First-principles data

crystal & theory & remark & BDE(0 K) [eV] \\
\hline
gas-phase dissociation SiI(OMe)2 → SiI(OMe) + OCH3 & ωB97M-V//ωB97X-D3(BJ) & not checked against measurements & 2.75 \\
H atom loss from gaseous CHF$_2$Cl to form CF$_2$Cl & B2GP-PLYP-D3(BJ)//ωB97X-D3(BJ) & not checked against measurements & 4.21 \\